DFT results

Formula, Symmetry, System, Functional, Plasma frequency of the Drude term [eV]
D03 Fe3Ga, -, -, "r2SCAN, from the optical spectrum", 6.48
CdSbP, P3m1, -, "r2SCAN, from the optical spectrum", 5.94
Y11Ge10, #139, -, "r2SCAN, from the optical spectrum", 1.29
ScHfN, P-6m2, -, "r2SCAN, from the optical spectrum", 2.45
ScHfSn, #129, -, "r2SCAN, from the optical spectrum", 2.82
ordered ScIn1.5Al0.5, #65, -, "r2SCAN, from the optical spectrum", 4.27
FeSn4, #123, -, "r2SCAN, from the optical spectrum", 4.38
Li2AgAl2, #166, -, "r2SCAN, from the optical spectrum", 6.42
Zr3Al3C5, P63/mmc, -, "r2SCAN, from the optical spectrum", 3.45
TbMnSi, P4/nmm, "wavelength: 633, thickness: 10", "r2SCAN, from the optical spectrum", 1.18
Ti2Si, #140, -, "r2SCAN, from the optical spectrum", 3.13
Cu2AsS4, #121, -, "r2SCAN+rVV10, from the optical spectrum", 2.53
Ta5Sb4, #87, -, "r2SCAN+rVV10, from the optical spectrum", 2.92
Ba3Rh2In2, C2/m, -, "r2SCAN+rVV10, from the optical spectrum", 2.32
Ti4CO5, #12, -, "r2SCAN, from the optical spectrum", 2.49
TaAu4, #139, -, "r2SCAN, from the optical spectrum", 6.49
1T-PdSe2, -, -, "r2SCAN, from the optical spectrum", 4.80
Sc2ZnN, #63, -, "r2SCAN, from the optical spectrum", 2.91
Nd2RuAl3, #194, -, "r2SCAN+rVV10, from the optical spectrum", 2.81
In4PbBi3, I4/mcm, -, "r2SCAN+rVV10, from the optical spectrum", 4.18
Sb3Se4, #166, -, "r2SCAN, from the optical spectrum", 3.83
ZrMnPt6, #225, -, "r2SCAN, from the optical spectrum", 4.31
Sc5SiSe4, #87, -, "r2SCAN, from the optical spectrum", 4.08
La5Te5S2, #12, -, "r2SCAN+rVV10, from the optical spectrum", 1.65